{"compound": "Ir(111) slab with a p(2×2) array of O adatoms in threefold fcc positions (¼ monolayer)", "system": "surface Ir atom (bonded to H and 9 Ir; 1.2 Å below the adsorbate-free surface's top heavy atom) beside intact adsorbed SiH2(NMe2)2, θ = 0.98 nm⁻²", "method": "PBEsol ΔSCF on r²SCAN+rVV10 geometries", "remark": "its lab check passed, but had no case like this; at best metastable, as a reacted form is lower", "Ir 4f7/2 core-level binding energy relative to EF (calibrated against one experimental peak) [eV]": 60.44, "XPS chemical shift of Ir 4f7/2 from the substrate component [eV]": -0.37}